Task: estimate the r²SCAN+U result for K₃CeF₆ (P2₁/c) (remark: the magnetic order is undecided).
Answer: largest atomic moment 0.93 μB, magnetisation 0.06 T and lead of parallel spins over the best other order 0.0 meV per magnetic atom

Q: What does r²SCAN give for HfMn$_2$ (P6$_3$/mmc)?
A: The largest atomic moment is 3.19 μB, the magnetisation is 0.00 T, the size of the spin polarisation at Fermi level is 0.0 % and the lead of parallel spins over the best other order is -199 meV per magnetic atom.

Task: estimate the r²SCAN result for Sr$_4$Cu$_3$ScO$_8$ (P4/mnc).
Answer: largest atomic moment 0.43 μB, magnetisation 0.00 T and lead of parallel spins over the best other order -61 meV per magnetic atom

Q: What does r²SCANh give for Li$_5$Ni$_3$O$_8$ (R-3m)?
A: The largest atomic moment is 0.46 μB, the magnetisation is 0.09 T and the lead of parallel spins over the best other order is 18 meV per magnetic atom.

Task: estimate the r²SCAN+U result for Cs$_2$FeTiO$_4$ (C2) (remark: the magnetic order is undecided).
Answer: largest atomic moment 3.29 μB, magnetisation 0.26 T and lead of parallel spins over the best other order -0.1 meV per magnetic atom

Q: What does r²SCAN+rVV10 give for CuBrCl$_5$ (P-1)?
A: The largest atomic moment is 0.53 μB, the magnetisation is 0.00 T and the lead of parallel spins over the best other order is -4 meV per magnetic atom.

Q: What does GGA-PBE give for Mn2Hf3Ta2O13 (C2/m)?
A: The largest atomic moment is 4.04 μB, the magnetisation is 0.00 T and the lead of parallel spins over the best other order is -30 meV per magnetic atom.

Task: estimate the r²SCAN result for Cu$_2$(PO$_4$)F (C2/c).
Answer: largest atomic moment 0.71 μB, magnetisation 0.00 T and lead of parallel spins over the best other order -10 meV per magnetic atom

Task: estimate the r²SCAN+U result for CoMnO3(OH) (Pc).
Answer: largest atomic moment 2.54 μB, magnetisation 0.00 T and lead of parallel spins over the best other order -8 meV per magnetic atom

Q: What does r²SCAN+rVV10 give for CaCuF$_4$ (I4/mcm)?
A: The largest atomic moment is 0.77 μB, the magnetisation is 0.00 T and the lead of parallel spins over the best other order is -2 meV per magnetic atom.

Task: estimate the GGA-PBE result for NbMnRu$_2$ (Fm-3m).
Answer: largest atomic moment 3.46 μB, magnetisation 0.80 T, size of the spin polarisation at Fermi level 72 % and lead of parallel spins over the best other order 12 meV per magnetic atom

Q: What does GGA-PBEsol give for Mn$_4$Al$_3$Si$_5$ (P4mm) (remark: the magnetic order is undecided)?
A: The largest atomic moment is 0.37 μB, the magnetisation is 0.08 T, the size of the spin polarisation at Fermi level is 74 % and the lead of parallel spins over the best other order is 2 meV per magnetic atom.

Q: What does r²SCAN give for ZnCoMnO$_3$ (Cc) (remark: the magnetic order is undecided)?
A: The largest atomic moment is 3.89 μB, the magnetisation is 0.32 T, the size of the spin polarisation at Fermi level is 99 % and the lead of parallel spins over the best other order is -129 meV per magnetic atom.

Q: What does r²SCAN give for CoNiSn (P63/mmc)?
A: The largest atomic moment is 1.66 μB, the magnetisation is 0.00 T, the size of the spin polarisation at Fermi level is 0.0 % and the lead of parallel spins over the best other order is -54 meV per magnetic atom.

Q: What does r²SCAN+rVV10 give for Sr$_2$EuBiO$_6$ (R-3) (remark: the magnetic order is undecided)?
A: The largest atomic moment is 5.91 μB, the magnetisation is 0.46 T and the lead of parallel spins over the best other order is 1 meV per magnetic atom.

Q: What does GGA-PBE give for TiTcCo$_2$ (Fm-3m)?
A: The largest atomic moment is 1.58 μB, the magnetisation is 0.92 T, the size of the spin polarisation at Fermi level is 12 % and the lead of parallel spins over the best other order is 51 meV per magnetic atom.